Calculated properties

a-InGaZnO₄ at a low density of 4.75 g/cm³, In atom (bonded to 5 O; 3.90 Å from the defect) at an O vacancy (charge +2; the missing O was bonded to 1 In and 2 Ga; nearest metals Ga at 1.9 Å, Ga at 2.0 Å, In at 2.4 Å, Ga at 3.3 Å and Ga at 3.5 Å)
functional: DFT (r2SCAN)
remark: not checked against measurements; a learned potential made the glass; without the cell's charged background, about 0.2 eV higher per unit of positive charge; with the core hole its sign may differ
initial-state chemical shift of the In 1s binding energy from its mean in the defect-free film: -0.18 eV
defect-induced initial-state shift in the In 1s binding energy of the same atom: 0.19 eV